First-principles data

Ni7Ag (Fm-3m, #225) was studied in rev-vdW-DF2, where its formation energy per atom equals 0.14 eV atom⁻¹.